| Compound | System | Theory | Remark | Result |
|---|---|---|---|---|
| amorphous In-Ga-Zn oxide (In:Ga:Zn = 2:1:3) | O atom (bonded to 3 In and 1 Zn; 2.73 Å from the defect) at an O vacancy holding two H (charge 0; as two H on metals; the missing O was bonded to 3 In and 1 Zn; nearest metals In at 2.0 Å, Zn at 2.3 Å, In at 2.5 Å, In at 2.5 Å and Zn at 2.6 Å) | DFT-r2SCAN | such values missed their lab check; a learned potential made the glass | ¹⁷O NMR quadrupolar coupling parameter C_Q -2.87 MHz; quadrupole asymmetry parameter η 0.63 |
| amorphous In-Ga oxide (In:Ga = 1:1) | O atom (bonded to 3 In and 1 Ga at 1.90 to 2.29 Å), defect-free, quenched sample 7 | r2SCAN with semicore states | such values missed their lab check; a learned potential made the glass | ¹⁷O NMR quadrupolar coupling parameter C_Q 2.02 MHz |
| amorphous In-Ga-Zn oxide (In:Ga:Zn = 3:1:2) | O atom (bonded to 2 In, 1 Ga and 1 Zn; 3.07 Å from the defect) at an O vacancy with one H 2.1 Å away (charge -1; as H on metal; the missing O was bonded to 3 In; the metals nearest to the vacant site are In at 1.8 Å, In at 2.1 Å, In at 2.5 Å, In at 3.7 Å and In at 3.7 Å) | DFT-r2SCAN | such values missed their lab check; a learned potential made the glass; the structure isn't a minimum in HSE06; it may ionize in a larger cell; metals trap two of the electrons, and in HSE06 such forms are almost never as stable as charge +1 | ¹⁷O NMR quadrupolar coupling parameter C_Q -3.71 MHz; quadrupole asymmetry parameter η 0.80 |
| amorphous InZnO_x (In/Zn = 5/1) | O atom (bonded to 4 In at 2.08 to 2.37 Å), defect-free, melt-quenched sample 4 | r2SCAN with semicore states | such values missed their lab check; a learned potential made the glass | ¹⁷O NMR quadrupolar coupling parameter C_Q 3.30 MHz |
| amorphous InZnO_x (In/Zn = 1/2) | O atom (bonded to 4 Zn at 1.94 to 1.99 Å), defect-free, melt-quenched sample 5 | r2SCAN with semicore states | such values missed their lab check; a learned potential made the glass | ¹⁷O NMR quadrupolar coupling parameter C_Q 1.67 MHz |
| a-In–Ga–Zn–O with cation ratio In:Ga:Zn = 1:2:1 | O atom (bonded to 1 In, 1 Ga and 1 Zn; 3.85 Å from the defect) at interstitial H (charge +1; as a hydroxyl; nearest metals In at 2.6 Å, Zn at 2.7 Å, In at 2.8 Å, Zn at 2.9 Å and In at 3.0 Å) | DFT-r2SCAN | such values missed their lab check; a learned potential made the glass | ¹⁷O NMR quadrupolar coupling parameter C_Q 4.57 MHz; quadrupole asymmetry parameter η 0.41 |
| amorphous InZnO_x (In/Zn = 2/1) | O atom (bonded to 4 In at 2.19 to 2.29 Å), defect-free, melt-quenched sample 7 | r2SCAN with semicore states | such values missed their lab check; a learned potential made the glass | ¹⁷O NMR quadrupolar coupling parameter C_Q -1.98 MHz |
| a-In–Ga–Zn–O with cation ratio In:Ga:Zn = 3:2:1 | O atom (bonded to 3 In and 1 Ga; 3.66 Å from the defect) at an O vacancy (charge +2; the missing O was bonded to 2 In, 1 Ga and 1 Zn; nearest metals In at 2.5 Å, Zn at 2.5 Å, In at 2.6 Å, Ga at 3.1 Å and Ga at 3.1 Å) | LAK on r2SCAN geometries | such values missed their lab check; a learned potential made the glass | ¹⁷O NMR quadrupolar coupling parameter C_Q -1.68 MHz |
| amorphous InGaZnO4 | O atom (bonded to 3 In and 1 Zn; 3.64 Å from the defect) at an O vacancy (charge +2; the missing O was bonded to 2 Ga and 1 Zn; nearest metals Zn at 2.1 Å, Ga at 2.4 Å, Zn at 2.9 Å, Ga at 2.9 Å and In at 3.1 Å) | LAK on r2SCAN geometries | such values missed their lab check; a learned potential made the glass | ¹⁷O NMR quadrupolar coupling parameter C_Q -2.94 MHz |
| amorphous InGaO_x (In/Ga = 1/5) | O atom (bonded to 3 Ga; 1.75 Å from the defect) at an O vacancy holding two H (charge +2; as one H on metal and a hydroxyl; the missing O was bonded to 3 Ga; nearest metals Ga at 1.9 Å, Ga at 2.2 Å, Ga at 2.3 Å, In at 3.5 Å and Ga at 3.7 Å) | LAK on r2SCAN geometries | such values missed their lab check; a learned potential made the glass | ¹⁷O NMR quadrupolar coupling parameter C_Q 5.37 MHz |
| amorphous In-Ga-Zn oxide (In:Ga:Zn = 5:1:6) | O atom (bonded to 1 In, 1 Ga and 2 Zn; 2.54 Å from the defect) at an O vacancy (charge +2; the missing O was bonded to 2 In and 2 Zn; nearest metals In at 2.2 Å, Zn at 2.5 Å, Zn at 2.5 Å, Zn at 2.9 Å and Zn at 3.2 Å) | LAK on r2SCAN geometries | such values missed their lab check; a learned potential made the glass; includes a lasting rearrangement of the glass | ¹⁷O NMR quadrupolar coupling parameter C_Q -2.90 MHz |
| amorphous InGaO_x (In/Ga = 2/1) | O atom (bonded to 2 In and 1 Ga at 1.87 to 2.14 Å) (the lower in coupling of 2 such), defect-free, melt-quenched sample 8 | LAK on r2SCAN geometries | such values missed their lab check; a learned potential made the glass | ¹⁷O NMR quadrupolar coupling parameter C_Q 3.19 MHz |
| amorphous GaZnO_x (Ga/Zn = 5/1) | O atom (bonded to 3 Ga; 3.49 Å from the defect) at interstitial H (charge -1; as a hydroxyl; nearest metals Ga at 2.3 Å, Ga at 2.4 Å, Ga at 2.4 Å, Zn at 2.7 Å and Ga at 3.1 Å) | HSE06 on r2SCAN geometries | such values missed their lab check; a learned potential made the glass; metals trap two of the electrons; includes a lasting rearrangement of the glass | ¹⁷O NMR quadrupolar coupling parameter C_Q 5.56 MHz |
| amorphous In-Ga-Zn oxide (In:Ga:Zn = 4:1:1) | O atom (bonded to 2 In and 1 Ga; 2.48 Å from the defect) at an O vacancy (charge +2; the missing O was bonded to 2 In and 1 Ga; nearest metals Ga at 2.2 Å, In at 2.3 Å, In at 2.4 Å, Zn at 3.0 Å and In at 3.0 Å) | HSE06 on r2SCAN geometries | such values missed their lab check; a learned potential made the glass; includes a lasting rearrangement of the glass | ¹⁷O NMR quadrupolar coupling parameter C_Q 5.16 MHz |
| amorphous In-Zn oxide (In:Zn = 1:1) | O atom (bonded to 1 In and 3 Zn; 2.57 Å from the defect) at an O vacancy with one H 2.3 Å away (charge -1; as H on metal; the missing O was bonded to 1 In and 3 Zn; the metals nearest to the vacant site are In at 1.5 Å, Zn at 1.7 Å, Zn at 1.9 Å, Zn at 2.4 Å and Zn at 3.4 Å) | DFT-r2SCAN | such values missed their lab check; a learned potential made the glass; it may ionize in a larger cell; metals trap two of the electrons, and in HSE06 such forms are almost never as stable as charge +1 | ¹⁷O NMR quadrupolar coupling parameter C_Q -3.84 MHz; quadrupole asymmetry parameter η 0.24 |
| a-In–Ga–Zn–O with cation ratio In:Ga:Zn = 1:1:4 | O atom (of a hydroxyl; neighbours Ga at 1.87 Å (which has 4 O), Zn at 2.10 Å (4 O), Zn at 2.25 Å (4 O); H at 0.986 Å; 0.99 Å from the defect) at interstitial H (charge -1; as a hydroxyl; nearest metals Ga at 2.4 Å, Ga at 2.6 Å, Ga at 2.6 Å, Zn at 2.7 Å and Zn at 2.8 Å) | HSE06 on r2SCAN geometries | such values missed their lab check; a learned potential made the glass; it may ionize in a larger cell; metals trap two of the electrons, and in HSE06 such forms are almost never as stable as charge +1; includes a lasting rearrangement of the glass | ¹⁷O NMR quadrupolar coupling parameter C_Q 5.55 MHz; quadrupole asymmetry parameter η 0.78 |